Computed values

Task: estimate the ωB97X-D3(BJ) result for gaseous SrBr2⁺ (doublet, cation of: strontium dibromide).
Answer: Sr-Br distance (center to ligand) 2.760 Å and Br-Sr-Br angle 63 degrees

Q: What does ωB97X-D3(BJ) give for gaseous SrBr2 (name: strontium dibromide)?
A: The Sr-Br distance (center to ligand) is 2.744 Å and the Br-Sr-Br angle is 164 degrees.